{"compound": "(0001) surface of β-Si3N4 bearing 6.0 NH2 and 6.0 NH per square nanometer", "system": "band of the antisymmetric N-H stretch of NH2 bonded to Si (one mode per cell) at the reacting site after the step N-H* + HfCl4 → N-HfCl3* + HCl, cell area 1.5 nm²", "method": "r2SCAN+rVV10", "remark": "such values missed their lab check in r2SCAN+rVV10; the product may have lower forms", "harmonic frequency [cm^-1]": 3641, "anharmonic wavenumber estimated from a Morse potential [cm^-1]": 3484, "harmonic wavenumber after deuteration (H → D) [cm^-1]": 2685}
{"compound": "hydroxylated (101) face of α-cristobalite SiO2 with 4.9 OH nm⁻² present as single silanols", "system": "band of the O-H stretch of weakly hydrogen-bonded OH bonded to Si (the 2nd highest in wavenumber of 3 such; 2 modes per cell) at the reacting site after the step O-H* + HfCp2Cl2 → O-Hf(C5H5)2Cl* + HCl, cell area 1.6 nm²", "method": "r2SCAN+rVV10", "remark": "such values missed their lab check in r2SCAN+rVV10; the product may have lower forms", "mean harmonic wavenumber weighted by IR intensity [cm^-1]": 3732, "harmonic wavenumber after deuteration (H → D) [cm^-1]": 2719}